[PBE] Ir-Au-Be compound IrAuBe2 (Fm-3m, No. 225), (210) surface: work function φ = 4.8 eV
[r2SCAN] U2Co3Ge (P63/mmc) (remark: the magnetic order is undecided): largest atom-resolved magnetic moment = 0.98 μ_B, magnetisation μ0M = 0.00 T, magnitude of the spin polarisation of the Fermi-level density of states = 0.0 %